DFT-r2SCAN gives BaAuAl₂ (No. 63) an elastic modulus c44 of 22.0 GPa, an elastic modulus c55 of 49.6 GPa and an elastic modulus c66 of 18.8 GPa. r2SCAN+rVV10 gives Sb₆O₅F₈ (No. 1) an elastic modulus c11 of 67.5 GPa, an elastic modulus c12 of 14.9 GPa, an elastic modulus c13 of 13.4 GPa, an elastic modulus c22 of 19.3 GPa, an elastic modulus c23 of 10.6 GPa and an elastic modulus c33 of 28.1 GPa. DFT-r2SCAN gives Mg₂TaNbN₄ (No. 10) an elastic modulus c46 of 5.2 GPa. DFT-r2SCAN gives Cu₅Ge₂ (No. 166) an elastic modulus c11 of 178 GPa, an elastic modulus c12 of 126 GPa, an elastic modulus c13 of 73.4 GPa, an elastic modulus c33 of 225 GPa, an elastic modulus c44 of 21.6 GPa and an elastic modulus c14 of -22.4 GPa. DFT-r2SCAN predicts that Bi5Ir2O12 (C2/m) has an elastic modulus c46 of 2.1 GPa. DFT-r2SCAN gives SrMoO4 (Cmcm) an elastic modulus c11 of 105 GPa, an elastic modulus c12 of 13.0 GPa, an elastic modulus c13 of 13.2 GPa, an elastic modulus c22 of 111 GPa, an elastic modulus c23 of 22.9 GPa and an elastic modulus c33 of 124 GPa. DFT-r2SCAN predicts that Ba₂LaPdO₆ (No. 225) has an elastic modulus c11 of 252 GPa, an elastic modulus c12 of 66.3 GPa and an elastic modulus c44 of 28.8 GPa. DFT-r2SCAN gives ThB₁₂H₁₂ (No. 9) an elastic modulus c46 of 3.0 GPa. DFT-r2SCAN predicts that La₁₂GeSi₆ (No. 204) has an elastic modulus c11 of 67.5 GPa, an elastic modulus c12 of 26.3 GPa and an elastic modulus c44 of 2.2 GPa. r2SCAN+rVV10 predicts that Ba₃OTe₂ (No. 62) has an elastic modulus c44 of 18.7 GPa, an elastic modulus c55 of 17.9 GPa and an elastic modulus c66 of 24.6 GPa. r2SCAN+rVV10 gives C₁₀H₂₂Cl₂N₂O₄ (No. 2) an elastic modulus c45 of -3.3 GPa, an elastic modulus c46 of 0.0 GPa and an elastic modulus c56 of 1.4 GPa. r2SCAN+rVV10 gives BaBi₂O₄ (No. 12) an elastic modulus c44 of 22.1 GPa, an elastic modulus c55 of 18.1 GPa, an elastic modulus c66 of 12.4 GPa, an elastic modulus c15 of 4.7 GPa, an elastic modulus c25 of 2.2 GPa and an elastic modulus c35 of 8.0 GPa. r2SCAN+rVV10 gives AuInSi₂Te₆ (No. 15) an elastic modulus c46 of 1.3 GPa. DFT-r2SCAN gives YZr8 (I4/mmm) an elastic modulus c11 of 116 GPa, an elastic modulus c12 of 39.5 GPa, an elastic modulus c13 of 69.9 GPa, an elastic modulus c33 of 102 GPa, an elastic modulus c44 of 45.0 GPa and an elastic modulus c66 of 16.7 GPa. DFT-r2SCAN gives Hf₅N₂ (No. 15) an elastic modulus c44 of 117 GPa, an elastic modulus c55 of 97.9 GPa, an elastic modulus c66 of 92.6 GPa, an elastic modulus c15 of -9.6 GPa, an elastic modulus c25 of 16.0 GPa and an elastic modulus c35 of -15.2 GPa. DFT-r2SCAN predicts that CaYNi₄ (No. 216) has an elastic modulus c11 of 159 GPa, an elastic modulus c12 of 93.0 GPa and an elastic modulus c44 of 52.9 GPa.